Simulation summary

crystal, symmetry, method, remark, excess enthalpy over a mechanical mixture of Pmmm GeSiO₄ and Pmmm GeTiO₄ [meV per atom]
orthorhombic Ge₂TiSiO₈, Pmmm, SCAN+rVV10, doubtful: it includes the strain energy of another functional's geometry, 14.99